First-principles data

compound	space group	system	theory	remark	result
a-InGaZnO (In:Ga:Zn = 1:3:2)	-	nearest metal to an H on metal at an O vacancy holding two H (charge +2)	LAK ΔSCF on r2SCAN geometries	not checked against measurements; a learned potential made the glass; some sites include a lasting rearrangement of the glass	dispersion (1 s.d.) of gallium 2p core-level shifts among the 6 such sites occupied by gallium 0.48 eV
Si$_{0.5}$Ge$_{0.5}$(100)-(2×1):H surface (initially one H per dimer atom) with HF added at a coverage of 0.8 nm⁻²	-	recoil ejection of H from the surface, outermost H atom with 1 H-Ge bond to the surface, recoil along the outward surface normal, 1.22 nm² cell, 0 K	HSE06 on r2SCAN geometries	not checked against measurements	energy to remove a neutral H atom to infinity without relaxation 3.15 eV
hydroxylated α-cristobalite SiO$_{2}$(101) (single silanols, 4.9 OH/nm²)	-	surface O atom (bonded to H and Si, and to Hf of the adsorbate; donating an H bond to O; 0.1 Å below the adsorbate-free surface's top heavy atom) beside the adsorbed product of the step O-H* + HfBr4 → O-HfBr3* + HBr, adsorbed at a surface density of 0.61 × 10¹⁴ per cm²	r2SCAN+rVV10	the product may have lower forms	oxygen–hydrogen bond length 0.98 Å; oxygen–silicon bond length 1.68 Å; O–Hf(ads) bond length 2.34 Å; hydrogen-bond distance from the donated H to the O acceptor 2.11 Å
a-Si$_{3}$N$_{4}$ with 4.3 NH$_{2}$/nm² and 4.3 NH/nm²	-	reaction C2H5S2* → C2H4S + S* + H* at a full inhibitor layer of 1,2-ethanedithiol (bound by ethanedithiol + NH2* → C2H5S2* + NH3; 3.4 per nm²), A = 1.16 nm² per cell	transition-state theory on r2SCAN+rVV10	this method missed its lab check on layers' densities and losses; its edge-sharing tetrahedra may be unusually reactive; one patch of a glass that a learned potential made; other bonds change too; the reference surface relaxed to a lower form; the slab has a lower form	Arrhenius parameter E$_{a}$ for the forward rate constant at 250 °C 2.11 eV; forward log10 A (A in s⁻¹, 250 °C) 12.4; log10 of the first-order rate constant of the forward reaction in s⁻¹ at 250 °C -7.9; base-10 logarithm of the reverse rate coefficient in s⁻¹ at 250 °C -0.9; E$_{a}$,des of the gaseous product at 250 °C (Arrhenius) 0.47 eV; log10 of the attempt frequency for desorption of the volatile product in s⁻¹ at 250 °C 15.6
gaseous MgI(OH)	-	name: hydroxoiodomagnesium	ωB97M-V//ωB97X-D3(BJ)	-	weight of Mg-centered 3s orbitals in the relaxed anion's excess-electron orbital 62 %; weight of I-centered 5p orbitals in the relaxed anion's excess-electron orbital 10 %; excess-electron MO fraction outside the free atoms' occupied AO shells (optimized anion) 23 %; RMS radius of the excess-electron orbital in the relaxed anion 2.4 Å
a-InGaZnO (In:Ga:Zn = 4:2:3)	-	O atom (bonded to 2 In and 1 Ga; 2.52 Å from the defect) at interstitial H (charge -1; as H on metal; nearest metals In at 1.7 Å, In at 2.1 Å, Zn at 2.9 Å, Ga at 3.0 Å and In at 3.1 Å)	DFT (r2SCAN)	such values missed their lab check; a learned potential made the glass; usually not the lowest form at this charge	oxygen-17 quadrupolar coupling C_Q 4.24 MHz; quadrupolar asymmetry parameter η$_{Q}$ 0.48
copper	Fm$\bar{3}$m	decohesion at a (111) layer of silicon atoms substituting for copper, Si areal density 4.52 nm⁻², i.e. 1 per 4 in-plane primitive cells, uncharged cell, interlayer spacing 2.06 Å at the cut	r2SCAN+rVV10 on r2SCAN geometries	not checked against measurements	relaxed cleavage energy (sum over both faces) 3.37 J m-2
(2×2)-O_hcp/Ru(0001) at θ_O = 0.25	-	surface O atom (bonded to 3 Ru, and to W of the adsorbate; level with the adsorbate-free surface's top heavy atom) beside reacted WOCl4 (split into Cl3OW (on O and Ru) and Cl (on Ru)), adsorbed at a surface density of 0.99 × 10¹⁴ per cm²	r2SCAN+rVV10	other products may be lower	smallest bond length d(O–Ru) 2.01 Å; longest O–Ru bond 2.08 Å; O–W(ads) bond length 2.27 Å
freestanding (110)-oriented monoclinic Hf$_{0.5}$Zr$_{0.5}$O$_{2}$ (P21/c) thin film with a thickness of 16 cation layers	-	Hf and Zr ordered on alternating planes, unpassivated	r2SCAN+rVV10	not checked against measurements	⟨q$_{Bader}$⟩ of cations in cation layer 1 (numbered from the higher-E$_{vac}$ side) 2.59 e; ⟨q$_{Bader}$⟩ of cations in cation layer 2 (numbered from the higher-E$_{vac}$ side) 2.64 e; ⟨q$_{Bader}$⟩ of cations in cation layer 3 (numbered from the higher-E$_{vac}$ side) 2.66 e; ⟨q$_{Bader}$⟩ of cations in cation layer 4 (numbered from the higher-E$_{vac}$ side) 2.66 e; ⟨q$_{Bader}$⟩ of cations in cation layer 5 (numbered from the higher-E$_{vac}$ side) 2.66 e; ⟨q$_{Bader}$⟩ of cations in cation layer 6 (numbered from the higher-E$_{vac}$ side) 2.66 e
gas-phase reaction SbEt → Sb + Et	-	-	r2SCAN-D4//PBE0-D3(BJ)	-	bond-breaking enthalpy at 298 K 178.1 kJ mol⁻¹
vacancy of Te beside a vacancy of Te across the layer in free-standing monolayer 2H-MoTe2	-	-	r2SCAN+rVV10	not checked against measurements	binding energy E$_{b}$ (neutral defects, > 0 is attractive) 0.90 eV
5-layer stack of WS2 in AbA BcB CaC BcB CaC stacking	-	atomic planes listed from the bottom, A/B/C for anions and a/b/c for cations	r2SCAN+rVV10	not checked against measurements	VBM at Γ relative to the vacuum level above -5.349 eV; layer 1 contribution to the VBM (layers counted from the bottom) 4 %; layer 2 contribution to the VBM (layers counted from the bottom) 22 %; layer 3 contribution to the VBM (layers counted from the bottom) 41 %; layer 4 contribution to the VBM (layers counted from the bottom) 27 %; layer 5 contribution to the VBM (layers counted from the bottom) 6 %
9R lithium	-	-	r2SCAN + Boltzmann transport	-	phonon-limited electron mean free path at 295 K along the a axis, calculated as ρλ divided by the phonon-limited resistivity 10.6 nm; λ$_{c}$ at 295 K, electron mean free path from (ρλ)_c/ρ$_{ph}$,c 11.0 nm; λ$_{e}$ along a (current-weighted, T = 295 K) 11.3 nm; current-weighted electron mean free path along the c axis at 295 K 11.7 nm
loss of one O atom from adsorbed CH$_{2}$CO to the Mo(321) surface, leaving CH$_{2}$C* and O*	-	-	harmonic transition-state theory on RPBE//rev-vdW-DF2	-	log10(k$_{f}$/s⁻¹) at 200 °C 9.5; log10(k$_{f}$/s⁻¹) at 300 °C 10.2; log10(k$_{f}$/s⁻¹) at 400 °C 10.6; log10 k$_{b}$ (s⁻¹ per site, unit coverages) at 300 °C -3.3; log10 of the reaction probability per gas-surface collision at 300 °C 0.0
boron arsenide	F$\bar{4}$3m	tensile axis ∥ [100], all other σ$_{ij}$ = 0	DFT (r2SCAN)	-	lateral strain ε$_{lat}$ normal to the plane containing the load axis and [010] at 1% longitudinal tensile strain -0.2 %; lateral strain ε$_{lat}$ normal to the plane containing the load axis and [010] at 2.5% longitudinal tensile strain -0.4 %; lateral strain ε$_{lat}$ normal to the plane containing the load axis and [010] at 5% longitudinal tensile strain -0.8 %; lateral strain ε$_{lat}$ normal to the plane containing the load axis and [010] at 7.5% longitudinal tensile strain -1.0 %; lateral strain ε$_{lat}$ normal to the plane containing the load axis and [010] at 10% longitudinal tensile strain -1.2 %; lateral strain ε$_{lat}$ normal to the plane containing the load axis and [010] at 12.5% longitudinal tensile strain -1.3 %
a-InGaZnO (In:Ga:Zn = 3:2:1)	-	12 O atoms (those within 4 Å of the defect) at an O vacancy (charge 0; the missing O was bonded to 2 In, 1 Ga and 1 Zn; nearest metals Zn at 1.7 Å, Ga at 1.7 Å, In at 2.6 Å, In at 3.0 Å and In at 3.7 Å)	DFT (r2SCAN)	not checked against measurements; a learned potential made the glass	average defect-induced change in the initial-state O 1s binding energy of the same atoms -0.02 eV